Compound, Case, Functional, Remark, "ΔE_r for passivation at E_F = (E_c + E_v)/2 of 4H-SiC (atoms exchanged with F2 molecules, negative = exothermic) [eV]", "ΔE_r of passivation by HF releasing 1/2 H2 (ΔE_r < 0 exothermic), E_F = midgap of 4H-SiC [eV]"
"(V_O + F) complex near the SiO2/4H-SiC interface, polar faces", "3.1 Å into a-SiO2 from interface 1, SiO2/4H-SiC(0001) (Si face)", r²SCAN, one site in one model; not checked against measurements, -4.55, -1.73